1. amorphous InGaZnO4 of low density (4.75 g/cm³), Ga atom (bonded to 4 O at 1.81 to 1.88 Å) (the lower in coupling of 2 such), defect-free, quenched sample 1: r2SCAN (remark: such values missed their lab check; a learned potential made the glass) nuclear quadrupole coupling constant C_Q of ⁷¹Ga -17.5 MHz, asymmetry parameter η of the electric field gradient tensor 0.81